{"formula": "TiPd3", "sg": "I4/mmm", "case": "Cd substituting for Pd (site 2 of 2), 1 in 24", "xc": "r2SCAN+rVV10", "density of states within about 0.4 eV of the Fermi level [states/eV per atom]": 0.486}
{"formula": "monoclinic Pd6SnBi2", "sg": "Cm", "case": "Ge replacing Sn, sublattice concentration 1/4", "xc": "r2SCAN+SOC", "density of states within about 0.4 eV of the Fermi level [states/eV per atom]": 0.369}
{"formula": "orthorhombic molybdenum diphosphide", "sg": "Cmc21", "case": "Y replacing Mo, sublattice concentration 1/12", "xc": "r²SCAN", "density of states within about 0.4 eV of the Fermi level [states/eV per atom]": 0.236}
{"formula": "orthorhombic Ag5Cu", "sg": "Amm2", "xc": "vdW-DF3-opt2", "density of states within about 0.4 eV of the Fermi level [states/eV per atom]": 0.280}
{"formula": "Hf2Zr2WC5", "sg": "R3m", "case": "Mo substituting for Hf (site 2 of 2), 1 in 6", "xc": "PBEsol", "remark": "doubtful: the cells may differ in a second way, such as a distortion that only some of them made, so their differences needn't come from the stated change", "density of states within about 0.4 eV of the Fermi level [states/eV per atom]": 0.274}
{"formula": "Si4GeSn3", "sg": "Pmm2", "case": "neutral Ge vacancy, 32-atom cell", "xc": "PBEsol", "density of states within about 0.4 eV of the Fermi level [states/eV per atom]": 0.219}
{"formula": "triclinic Ge3Si11C2", "sg": "P1", "xc": "HSE06", "density of states within about 0.4 eV of the Fermi level [states/eV per atom]": 0.052}
{"formula": "Ca2Cu3AlGe4", "sg": "P-4m2", "case": "neutral Ge-on-Cu antisite (8-fold site), 30-atom cell", "xc": "r2SCAN+D3(BJ)+SOC", "density of states within about 0.4 eV of the Fermi level [states/eV per atom]": 0.221}
{"formula": "rhombohedral Mg5ZnSc3As6", "sg": "R3", "xc": "r²SCAN", "density of states within about 0.4 eV of the Fermi level [states/eV per atom]": 0.383}
{"formula": "Co3Si", "sg": "P63/mmc", "case": "Ti substituting for Si, 1 in 6", "xc": "HSE06", "density of states within about 0.4 eV of the Fermi level [states/eV per atom]": 0.492}
{"formula": "rhombohedral NiCu2Al2", "sg": "R3m", "xc": "r2SCAN-L", "density of states within about 0.4 eV of the Fermi level [states/eV per atom]": 0.494}
{"formula": "tetragonal AgCu2TiS4", "sg": "I-42m", "xc": "r2SCAN+SOC", "density of states within about 0.4 eV of the Fermi level [states/eV per atom]": 0.654}
{"formula": "triclinic Hf4Ni2AsP", "sg": "P-1", "xc": "HISS", "density of states within about 0.4 eV of the Fermi level [states/eV per atom]": 0.395}
{"formula": "Zr3Pt2AuAl3", "sg": "P31m", "case": "Ni substituting for Pt, 1 in 6", "xc": "r2SCAN+rVV10", "density of states within about 0.4 eV of the Fermi level [states/eV per atom]": 0.488}
{"formula": "cubic Nb6MoRu", "sg": "Pm-3", "case": "Ta replacing Nb, sublattice concentration 1/24", "xc": "LDA", "density of states within about 0.4 eV of the Fermi level [states/eV per atom]": 1.007}
{"formula": "tetragonal Sc5Bi4Te", "sg": "I4/m", "case": "neutral vacancy on the Bi sublattice, 30-atom supercell", "xc": "r2SCAN+D3(BJ)", "density of states within about 0.4 eV of the Fermi level [states/eV per atom]": 0.427}
{"formula": "delta-AuSn", "sg": "P63/mmc", "case": "Zr replacing Sn, sublattice concentration 1/16", "xc": "PBEsol", "density of states within about 0.4 eV of the Fermi level [states/eV per atom]": 0.418}
{"formula": "monoclinic Fe2Co3Pt4", "sg": "C2/m", "case": "Mn replacing Fe, Mn doping level: 25%", "xc": "r²SCAN", "density of states within about 0.4 eV of the Fermi level [states/eV per atom]": 0.558, "spin polarisation near the Fermi level [%]": -50.11, "net spin moment of the cell [μB]": 28.12, "largest spin moment on one atom [μB]": 3.905}
{"formula": "AlB2-type manganese diboride", "sg": "P6/mmm", "experimental value": "ordered moment 2.6 μB (for Mn, 77 K)", "xc": "LAK", "density of states within about 0.4 eV of the Fermi level [states/eV per atom]": 0.127, "largest spin moment on one atom [μB]": 3.210}
{"formula": "TaNbAsP", "sg": "Cm", "xc": "BLYP", "density of states within about 0.4 eV of the Fermi level [states/eV per atom]": 0.247}
{"formula": "hexagonal Hf5Sn3", "sg": "P63/mcm", "case": "Zr replacing Hf (8-fold site), sublattice concentration 1/20", "xc": "PBEsol", "density of states within about 0.4 eV of the Fermi level [states/eV per atom]": 0.605}
{"formula": "AlB2-type niobium diboride", "xc": "PBEsol", "density of states within about 0.4 eV of the Fermi level [states/eV per atom]": 0.334}
{"formula": "NiRh3Al8", "sg": "Pm-3m", "xc": "PBEsol", "density of states within about 0.4 eV of the Fermi level [states/eV per atom]": 0.452, "highest zone-centre vibration of the computed cell [cm⁻¹]": 343.7, "energy of mixing from RhAl2 and NiAl2 in the Fm-3m structure [meV/atom]": 6.139}
{"formula": "orthorhombic PtCu3Zn4", "sg": "Pmma", "case": "Ga replacing Zn (site 2 of 2), sublattice concentration 1/16", "xc": "r2SCAN+SOC", "density of states within about 0.4 eV of the Fermi level [states/eV per atom]": 0.282}